{"formula": "Sb2O2Se", "sg": "P21/m", "xc": "MACE-MPA-0+D3(BJ) (machine-learned potential)", "formation energy [eV/atom]": -0.99}
{"formula": "SnPb3S3Se", "sg": "Pmmm", "xc": "HISS+SOC", "theoretical bandgap energy [eV]": 0.18}
{"formula": "ZrS", "sg": "P4/nmm", "xc": "GFN1-xTB (tight binding)", "near-Fermi-level density of states (DOS, window half-width ≈ 0.2 eV) [states/eV per atom]": 3.750, "average band velocity magnitude at EF [10⁵ m/s]": 0.789}
{"formula": "CaMg2In2N4", "sg": "Cm", "xc": "r²SCAN", "calculated density [g cm⁻³]": 4.795, "⟨dNN⟩ [angstrom]": 2.128, "length of lattice vector a [angstrom]": 11.63, "unit-cell parameter b [angstrom]": 3.495, "unit-cell parameter c [angstrom]": 8.428, "conventional unit-cell parameter β [°]": 130.8}
{"formula": "ordered Sc0.375In0.375Ga0.25N", "sg": "P2/m", "case": "-2.4% biaxial strain in the (010) plane", "xc": "HSE06", "theoretical bandgap energy [eV]": 2.49}
{"formula": "ordered In0.5Al0.5As0.25P0.75", "sg": "P3m1", "xc": "optB88-vdW", "mean atomic volume [Å^3/atom]": 24.3}
{"formula": "La2NiZn", "sg": "R3m", "xc": "MACE-MPA-0 (machine-learned potential)", "remark": "doubtful: it relaxed to a cell whose proportions differ from the given one's by over 8%; without LO-TO splitting", "highest-frequency Γ mode without LO–TO splitting [cm⁻¹]": 154}
{"formula": "Zr-Pt-Pd-Zn compound ZrPtPdZn", "sg": "Imm2", "case": "on the lattice of ZrPtNiZn", "xc": "PBEsol+SOC", "near-Fermi-level density of states (DOS, window half-width ≈ 0.2 eV) [states/eV per atom]": 0.554}
{"formula": "Mg-Zr-Ir-In compound MgZrIrIn", "sg": "F-43m", "xc": "LDA", "remark": "without LO-TO splitting", "highest-frequency Γ mode without LO–TO splitting [cm⁻¹]": 297}
{"formula": "zinc aluminum telluride", "sg": "P-42m", "xc": "PBEsol", "remark": "without LO-TO splitting", "highest-frequency Γ mode without LO–TO splitting [cm⁻¹]": 352}
{"formula": "Ca2CdSO6", "sg": "R-3", "xc": "PBEsol", "transverse sound velocity vt of the polycrystalline aggregate [km s⁻¹]": 2.845, "elastic-constant Debye temperature TD [K]": 428.7}
{"formula": "Ni-Ag-Al compound NiAgAl2", "sg": "R3m", "xc": "vdW-DF2", "frequency of the lowest Γ-point optical mode (negative values denote imaginary frequencies) [cm⁻¹]": 61.74}